First-principles data

Q: What does LAK + Landauer transport give for the asymmetric 46.4° grain boundary (12 -11 5)/(16 -3 -5) (Σ29) in bcc W (remark: the same calculation in r2SCAN missed its lab check)?
A: The resistance-area product is 1.73 fΩ m², the mean electron reflectivity seen from the (12 -11 5) grain is 54.6 %, the mean electron reflectivity seen from the (16 -3 -5) grain is 57.2 % and the area-normalized Landauer conductance is 0.3234 ×10¹⁵ S/m².